DFT results

Within PET-MAD-S 1.6 (machine-learned potential), Fr2KAsH2F4 (space group I4/mmm) is found to have an elastic constant C44 of 12.37 GPa, a Poisson's ratio (Hill average) of 0.210, a longitudinal speed of sound in a polycrystal of 3.270 km/s, a transverse speed of sound in a polycrystal of 1.982 km/s and an elastic Debye temperature of 238.0 K.
monoclinic As$_{2}$La$_{3}$ (space group No. 12) was studied in HSE06 hybrid DFT, where its density of states within about 0.4 eV of the Fermi level equals 0.543 states/eV per atom.
cubic InIr$_{4}$Y (space group No. 216) was studied in DFT (PBEsol), where its energy of formation equals -0.36 eV per atom.
Within SG4, tetragonal AgPdZr (space group No. 107) is found to have a density of states within about 0.4 eV of the Fermi level of 0.481 states/eV per atom.
Within GW (G₀W₀@PBEsol), α-Bi$_{2}$O$_{3}$ ((001) in-plane biaxial strain of -0.8%) is found to have a theoretical smallest direct gap of 3.357 eV. When unstrained Bi2O3 (β, tetragonal, P-421c) is measured, the band gap is 2.58 eV.
Within SevenNet-l3i5 (machine-learned potential), cubic Cl$_{6}$CuPdRb$_{2}$ (space group No. 225) is found to have an energy of formation of -1.14 eV per atom.
Within DFT (PBEsol), VCoGe (space group F-43m) is found to have a birefringence (extraordinary less ordinary index) of 0.000.
Within r2SCAN+rVV10, ZrPdSn (space group P63mc) is found to have a density of states within about 0.2 eV of the Fermi level of 0.257 states/eV per atom and an energy relative to the F-43m structure of 70.03 meV/atom.
AlSiCN (space group P3m1) (+3% biaxial strain in the (11-20) plane) was studied in DFT (PBEsol) (remark: without LO-TO splitting), where its top optical phonon equals 764 cm⁻¹.
Within HSE06 hybrid DFT, tetragonal Ba$_{4}$O$_{5}$Zn (space group No. 79) is found to have a mean electron mass of 0.40 electron masses.
hexagonal BaGa$_{2}$Rh$_{3}$ (space group No. 191) was studied in WC (remark: doubtful: it includes the strain energy of another functional's geometry), where its energy of formation equals -0.62 eV per atom.
Within SCAN+rVV10, orthorhombic CdO$_{2}$Sr (space group No. 62) is found to have a theoretical smallest direct gap of 1.177 eV.